Simulation summary

Q: What does SevenNet-0+D3(BJ) (machine-learned potential) give for a sheet of Li2TeCl6 (P-31m) (3 layers)?
A: The cleavage energy E_cl is 0.18 J/m².

Q: What does r2SCAN+D3(BJ) give for a 2D form of γ-InSe (1 layer)?
A: The cleavage energy E_cl is 0.26 J/m².

Task: estimate the r2SCAN+D3(BJ) result for a sheet of LaOAt (P4/nmm) (2 layers).
Answer: cleavage energy E_cl 0.27 J/m²

Q: What does rVV10 give for a 2D form of V2Sn2S5Se3 (Cm) (1 layer)?
A: The cleavage energy E_cl is 0.39 J/m².

Q: What does r2SCAN+rVV10 give for a 2D form of SnBr2 (P-3m1) (1 layer)?
A: The cleavage energy E_cl is 0.18 J/m².

Task: estimate the r2SCAN+D3(BJ) result for a 2D form of H3CdSI3 (P1) (2 layers).
Answer: cleavage energy E_cl 0.16 J/m²

Task: estimate the r2SCAN+D3(BJ)-ATM result for a 2D form of ThOI2 (R3m) (1 layer).
Answer: cleavage energy E_cl 0.20 J/m²

Q: What does PET-OMAD-S+D3(BJ) (machine-learned potential) give for a 2D form of In2SeS (Imm2) (1 layer)?
A: The cleavage energy E_cl is 0.48 J/m².

Q: What does HSE06+D3 give for a 2D form of TaS2H (R3m) (4 layers)?
A: The cleavage energy E_cl is 0.34 J/m².

Task: estimate the r2SCAN+D3(BJ) result for a 2D form of TaTe4I (P-1) (1 layer).
Answer: cleavage energy E_cl 0.32 J/m²

Task: estimate the rVV10 result for a 2D form of Sb4S2SeTe3 (Cm) (2 layers).
Answer: cleavage energy E_cl 0.50 J/m²

Q: What does r2SCAN+D3(BJ) give for a 2D form of MoVTe4 (Cm) (3 layers)?
A: The cleavage energy E_cl is 0.57 J/m².